1. MgZnSe2 [P-4m2], Gd on Zn's site, an ordered alloy: r²SCAN+rVV10 with HSE06 band edges + a hydrogenic model with r²SCAN's band mass (remark: the host's gap may be too narrow; this method missed its lab check; 4f levels left out) transition level ε(+1/0) measured from the VBM 2.90 eV, transition level ε(+1/0) measured down from the CBM 0.04 eV
2. an extra Ge atom in silicon-rich hydrogenated amorphous silicon nitride (SiN:H) with 13% H, charge +2, mean over cells' lowest sites: r²SCAN (remark: the glass is a bond-switching model) total spin magnetic moment 0.0 μB
3. monoclinic HfO2(010) between molybdenum(110) electrodes, Hf atom (bonded to 6 O at 2.08 to 2.38 Å; 3.9 Å from the defect's centre; 2.8 Å into the monoclinic HfO2(010) from the electrode's outer plane) at H on O's site (1.8 Å into the monoclinic HfO2(010) from the electrode's outer plane) in a stack: LAK ΔSCF on r²SCAN geometries (remark: atoms' shifts narrowly missed their lab check; one small model of the interface; atoms move off their sites; a final state screened by an electron from the metal, up to 1 eV under the poorly screened one; the oxide's binding energies are probably too high) offset of the solid's Fermi-referenced Hf 4f binding energy from the vacuum-referenced Hf 4f ionization energy of gaseous HfF4 -8.87 eV
4. diamond-cubic germanium, N_Ge-C_Ge, net spin 1 μB at charge -2 and 0 μB at charge -3: r²SCAN (remark: it has rearranged away from the named sites; one charge is never the lowest (negative U); depends on the cell's size; one charge would lose its carrier to a band; such values missed their lab check) photoluminescence linewidth at 0 K for recombination of a valence-band hole with the defect in charge state -3 0.04 eV